Calculated properties

r2SCAN shifted to the HSE06 gap gives calcium peroxide (#33) a static index of refraction (electronic only) of 1.75, an electronic part of the relative permittivity (ε_el) of 3.05, a refractive index at 589 nm of 1.77, a zero-frequency electronic birefringence Δn(0) of 0.086, a birefringence Δn at 589 nm of 0.091 and an Abbe number (ν_d) of 51. Experiment gives CaO2 (tetragonal, I4/mmm) a refractive index of 1.895 (at 589 nm). r2SCAN shifted to the HSE06 gap predicts that BaBiO(AsO₄) (#2) has a static index of refraction (electronic only) of 1.90, an electronic part of the relative permittivity (ε_el) of 3.59, a refractive index at 589 nm of 1.94, a zero-frequency electronic birefringence Δn(0) of 0.050, a birefringence Δn at 589 nm of 0.057 and an Abbe number (ν_d) of 31. r2SCAN+U shifted to the HSE06 gap predicts that the cesium cobalt fluoride Cs₂Co₃F₈ (#12) has a static index of refraction (electronic only) of 1.49, an electronic part of the relative permittivity (ε_el) of 2.23, a refractive index at 589 nm of 1.50, a zero-frequency electronic birefringence Δn(0) of 0.013, a birefringence Δn at 589 nm of 0.013 and an Abbe number (ν_d) of 72. r2SCAN+rVV10 shifted to the HSE06 gap predicts that C₆H₈BaO₁₀S₂ (#2) has a static index of refraction (electronic only) of 1.72, an electronic part of the relative permittivity (ε_el) of 2.97, a refractive index at 589 nm of 1.76, a zero-frequency electronic birefringence Δn(0) of 0.227, a birefringence Δn at 589 nm of 0.262 and an Abbe number (ν_d) of 27.